Calculated properties

We ran HSE06 on orthorhombic HgLa2Pt2 (Immm) (lattice parameters set to La2Pt2Zn values) and found that its calculated energy gap is 0.00 eV.